First-principles data

[DFT-r2SCAN] AcOBr [P4/nmm]: Ac root mean square displacement (1D RMSD) at 298 K = 0.079 Å, O root mean square displacement (1D RMSD) at 298 K = 0.090 Å, Br root mean square displacement (1D RMSD) at 298 K = 0.110 Å
[DFT-r2SCAN] GeMgSr [No. 62]: Sr root mean square displacement (1D RMSD) at 298 K = 0.101 Å, Mg root mean square displacement (1D RMSD) at 298 K = 0.105 Å, Ge root mean square displacement (1D RMSD) at 298 K = 0.093 Å
[DFT-r2SCAN] ReAlGe [I4mm]: Re root mean square displacement (1D RMSD) at 298 K = 0.047 Å, Al root mean square displacement (1D RMSD) at 298 K = 0.063 Å, Ge root mean square displacement (1D RMSD) at 298 K = 0.058 Å
[r2SCAN+U] CoGaRhO4 [P4122]: Co root mean square displacement (1D RMSD) at 298 K = 0.068 Å, Ga root mean square displacement (1D RMSD) at 298 K = 0.062 Å, Rh root mean square displacement (1D RMSD) at 298 K = 0.052 Å, O root mean square displacement (1D RMSD) at 298 K = 0.067 Å
[DFT-r2SCAN] H2O5Sr3V2 [No. 71]: Sr root mean square displacement (1D RMSD) at 298 K = 0.074 Å, V root mean square displacement (1D RMSD) at 298 K = 0.058 Å, O root mean square displacement (1D RMSD) at 298 K = 0.079 Å, H root mean square displacement (1D RMSD) at 298 K = 0.144 Å
[r2SCAN+rVV10] Te2TlTm [No. 166]: Tl root mean square displacement (1D RMSD) at 298 K = 0.153 Å, Tm root mean square displacement (1D RMSD) at 298 K = 0.104 Å, Te root mean square displacement (1D RMSD) at 298 K = 0.104 Å
[r2SCAN+U] 6H-Ba3NiO9Ru2: Ba root mean square displacement (1D RMSD) at 298 K = 0.082 Å, Ni root mean square displacement (1D RMSD) at 298 K = 0.068 Å, Ru root mean square displacement (1D RMSD) at 298 K = 0.059 Å, O root mean square displacement (1D RMSD) at 298 K = 0.088 Å
[r2SCAN+U] F6MgMn2 [No. 136]: Mg root mean square displacement (1D RMSD) at 298 K = 0.085 Å, Mn root mean square displacement (1D RMSD) at 298 K = 0.089 Å, F root mean square displacement (1D RMSD) at 298 K = 0.111 Å
[r2SCAN+rVV10] BaSe4Y2 [No. 62]: Ba root mean square displacement (1D RMSD) at 298 K = 0.098 Å, Y root mean square displacement (1D RMSD) at 298 K = 0.091 Å, Se root mean square displacement (1D RMSD) at 298 K = 0.094 Å
[DFT-r2SCAN] Zr5Si4 [P41212]: Zr root mean square displacement (1D RMSD) at 298 K = 0.062 Å, Si root mean square displacement (1D RMSD) at 298 K = 0.070 Å
[DFT-r2SCAN] ErLiS2 [No. 166]: Li root mean square displacement (1D RMSD) at 298 K = 0.187 Å, Er root mean square displacement (1D RMSD) at 298 K = 0.086 Å, S root mean square displacement (1D RMSD) at 298 K = 0.088 Å
[DFT-r2SCAN] Nd2As4O9 [P-1]: Nd root mean square displacement (1D RMSD) at 298 K = 0.088 Å, As root mean square displacement (1D RMSD) at 298 K = 0.107 Å, O root mean square displacement (1D RMSD) at 298 K = 0.129 Å
[r2SCAN+rVV10] Cl9Cs3Lu2 [No. 167]: Cs root mean square displacement (1D RMSD) at 298 K = 0.163 Å, Lu root mean square displacement (1D RMSD) at 298 K = 0.126 Å, Cl root mean square displacement (1D RMSD) at 298 K = 0.157 Å
[r2SCAN+rVV10] thorium nitride bromide [No. 129]: Th root mean square displacement (1D RMSD) at 298 K = 0.072 Å, N root mean square displacement (1D RMSD) at 298 K = 0.081 Å, Br root mean square displacement (1D RMSD) at 298 K = 0.105 Å
[DFT-r2SCAN] YWN3 [Ama2]: Y root mean square displacement (1D RMSD) at 298 K = 0.082 Å, W root mean square displacement (1D RMSD) at 298 K = 0.056 Å, N root mean square displacement (1D RMSD) at 298 K = 0.085 Å
[DFT-r2SCAN] O8Sr6Ta [No. 225]: Sr root mean square displacement (1D RMSD) at 298 K = 0.098 Å, Ta root mean square displacement (1D RMSD) at 298 K = 0.065 Å, O root mean square displacement (1D RMSD) at 298 K = 0.093 Å
[r2SCAN+rVV10] Cs3CdBr5 [I4/mcm]: Cs root mean square displacement (1D RMSD) at 298 K = 0.182 Å, Cd root mean square displacement (1D RMSD) at 298 K = 0.173 Å, Br root mean square displacement (1D RMSD) at 298 K = 0.198 Å
[DFT-r2SCAN] S2Sc4Se [No. 166]: Sc root mean square displacement (1D RMSD) at 298 K = 0.087 Å, Se root mean square displacement (1D RMSD) at 298 K = 0.077 Å, S root mean square displacement (1D RMSD) at 298 K = 0.080 Å
[DFT-r2SCAN] InIr2Nb2Sb [No. 122]: Nb root mean square displacement (1D RMSD) at 298 K = 0.058 Å, Ir root mean square displacement (1D RMSD) at 298 K = 0.059 Å, In root mean square displacement (1D RMSD) at 298 K = 0.066 Å, Sb root mean square displacement (1D RMSD) at 298 K = 0.062 Å
[r2SCAN+U] NiO5Ti2 [No. 15]: Ni root mean square displacement (1D RMSD) at 298 K = 0.066 Å, Ti root mean square displacement (1D RMSD) at 298 K = 0.065 Å, O root mean square displacement (1D RMSD) at 298 K = 0.073 Å
[r2SCAN+rVV10] Ag2MgSe4Si [No. 121]: Ag root mean square displacement (1D RMSD) at 298 K = 0.208 Å, Mg root mean square displacement (1D RMSD) at 298 K = 0.146 Å, Si root mean square displacement (1D RMSD) at 298 K = 0.110 Å, Se root mean square displacement (1D RMSD) at 298 K = 0.141 Å
[DFT-r2SCAN] Rb2USi4O12 [P-1]: Rb root mean square displacement (1D RMSD) at 298 K = 0.185 Å, U root mean square displacement (1D RMSD) at 298 K = 0.093 Å, Si root mean square displacement (1D RMSD) at 298 K = 0.095 Å, O root mean square displacement (1D RMSD) at 298 K = 0.130 Å
[r2SCAN+rVV10] Ga2SSe [No. 164]: Ga root mean square displacement (1D RMSD) at 298 K = 0.109 Å, Se root mean square displacement (1D RMSD) at 298 K = 0.108 Å, S root mean square displacement (1D RMSD) at 298 K = 0.106 Å
[DFT-r2SCAN] CuSnTi [No. 186]: Ti root mean square displacement (1D RMSD) at 298 K = 0.079 Å, Cu root mean square displacement (1D RMSD) at 298 K = 0.103 Å, Sn root mean square displacement (1D RMSD) at 298 K = 0.080 Å
[DFT-r2SCAN] Ba3O9Ru2Zn [No. 164]: Ba root mean square displacement (1D RMSD) at 298 K = 0.073 Å, Zn root mean square displacement (1D RMSD) at 298 K = 0.078 Å, Ru root mean square displacement (1D RMSD) at 298 K = 0.053 Å, O root mean square displacement (1D RMSD) at 298 K = 0.082 Å
[r2SCAN+rVV10] alphaII-oxovanadium(V) phosphate: V root mean square displacement (1D RMSD) at 298 K = 0.073 Å, P root mean square displacement (1D RMSD) at 298 K = 0.073 Å, O root mean square displacement (1D RMSD) at 298 K = 0.095 Å
[r2SCAN+U] Be3Ge3Mn4O12S [No. 218]: Be root mean square displacement (1D RMSD) at 298 K = 0.082 Å, Mn root mean square displacement (1D RMSD) at 298 K = 0.088 Å, Ge root mean square displacement (1D RMSD) at 298 K = 0.071 Å, O root mean square displacement (1D RMSD) at 298 K = 0.091 Å, S root mean square displacement (1D RMSD) at 298 K = 0.092 Å
[DFT-r2SCAN] Cs3F9Ga2 [No. 194]: Cs root mean square displacement (1D RMSD) at 298 K = 0.144 Å, Ga root mean square displacement (1D RMSD) at 298 K = 0.118 Å, F root mean square displacement (1D RMSD) at 298 K = 0.144 Å
[r2SCAN+rVV10] KAl2(PO4)2(OH)·4H2O [Pba2]: K root mean square displacement (1D RMSD) at 298 K = 0.128 Å, Al root mean square displacement (1D RMSD) at 298 K = 0.074 Å, H root mean square displacement (1D RMSD) at 298 K = 0.169 Å, P root mean square displacement (1D RMSD) at 298 K = 0.070 Å, O root mean square displacement (1D RMSD) at 298 K = 0.098 Å
[DFT-r2SCAN] CuMgScSe3 [No. 63]: Cu root mean square displacement (1D RMSD) at 298 K = 0.125 Å, Mg root mean square displacement (1D RMSD) at 298 K = 0.154 Å, Sc root mean square displacement (1D RMSD) at 298 K = 0.106 Å, Se root mean square displacement (1D RMSD) at 298 K = 0.102 Å
[r2SCAN+U] Fe2O12S4Sr [No. 10]: Sr root mean square displacement (1D RMSD) at 298 K = 0.101 Å, Fe root mean square displacement (1D RMSD) at 298 K = 0.089 Å, S root mean square displacement (1D RMSD) at 298 K = 0.089 Å, O root mean square displacement (1D RMSD) at 298 K = 0.112 Å
[DFT-r2SCAN] BiRhS [No. 198]: Bi root mean square displacement (1D RMSD) at 298 K = 0.066 Å, Rh root mean square displacement (1D RMSD) at 298 K = 0.064 Å, S root mean square displacement (1D RMSD) at 298 K = 0.071 Å